Crystal & Symmetry & System & Method & Sb–Zn distance to the 4 nearest Zn neighbors [Å] & Sb–Zn bond-stretching stiffness for each of the 4 Zn atoms closest to Sb [eV/Å²] \\
\hline
ZnTe & F-43m & Sb on Te's site, charge -1 & PBEsol & 2.54 & 6.0 \\